First-principles data

Within r2SCAN, the (22-45) TB in WC-type TaN (remark: not checked against measurements) is found to have a bulk work of separation W_sep for the same planes as the GB of 6.74 J m-2.

the (11-24)[1-100] symmetric tilt grain boundary in hcp Zr was studied in r2SCAN (remark: not checked against measurements), where its bulk work of separation W_sep for the same planes as the GB equals 3.88 J m-2.

Within r2SCAN, the (10-15) TB in WC-type MoP (remark: not checked against measurements) is found to have a bulk work of separation W_sep for the same planes as the GB of 5.70 J m-2.

Within r2SCAN, the Σ7 (111) twist grain boundary in diamond-cubic Si (remark: not checked against measurements) is found to have a bulk work of separation W_sep for the same planes as the GB of 3.11 J m-2.

Within r2SCAN, the Σ17 (530)[001] symmetric tilt grain boundary in β-Sn (remark: not checked against measurements) is found to have a bulk work of separation W_sep for the same planes as the GB of 1.04 J m-2.

Within r2SCAN, the Σ3 (55-7)/(-1-13)[1-10] asymmetric tilt grain boundary in fcc Al (remark: not checked against measurements) is found to have a bulk work of separation W_sep for the same planes as the GB of 2.09 J m-2.

Within r2SCAN, the Σ67 (776)[1-10] symmetric tilt grain boundary in bcc Ta (remark: not checked against measurements) is found to have a bulk work of separation W_sep for the same planes as the GB of 5.90 J m-2.

Within r2SCAN, the WC(30-34) twin GB (WC prototype) (remark: not checked against measurements) is found to have a bulk work of separation W_sep for the same planes as the GB of 8.92 J m-2.

the Σ25 (430)[001] symmetric tilt grain boundary in fcc Ag was studied in r2SCAN (remark: not checked against measurements), where its bulk work of separation W_sep for the same planes as the GB equals 2.24 J m-2.

the Σ67 (337)[1-10] symmetric tilt grain boundary in rock-salt ZrN was studied in r2SCAN (remark: not checked against measurements), where its bulk work of separation W_sep for the same planes as the GB equals 4.97 J m-2.

the (10-15) symmetric tilt boundary about the [1-210] axis in hexagonal close-packed Hf was studied in r2SCAN (remark: not checked against measurements), where its bulk work of separation W_sep for the same planes as the GB equals 4.11 J m-2.

the (101)[010] symmetric tilt grain boundary in θ-CuAl2 was studied in r2SCAN (remark: not checked against measurements), where its bulk work of separation W_sep for the same planes as the GB equals 2.44 J m-2.

Within r2SCAN, the Σ27 (552)[1-10] symmetric tilt grain boundary in bcc Fe (remark: not checked against measurements) is found to have a bulk work of separation W_sep for the same planes as the GB of 5.29 J m-2.

Within r2SCAN, monoclinic HfO2 with a (-221) twin boundary (remark: not checked against measurements) is found to have a bulk work of separation W_sep for the same planes as the GB of 4.07 J m-2.

the Σ3 (11-1)//(-1-15) asymmetric [1-10] tilt boundary of a rock-salt TiN bicrystal was studied in r2SCAN (remark: not checked against measurements), where its bulk work of separation W_sep for the same planes as the GB equals 5.78 J m-2.

the Σ7 (312) twin boundary in B20 CoSi was studied in r2SCAN (remark: not checked against measurements), where its bulk work of separation W_sep for the same planes as the GB equals 4.72 J m-2.